First-principles data

LDA run on yttrium scandium indium selenide Y2ScIn3Se6 [C2/m] (remark: doubtful: it includes the strain energy of another functional's geometry) finished: excess enthalpy over a mechanical mixture of R-3m ScInSe2 and R-3m YInSe2 = 5.019 meV/atom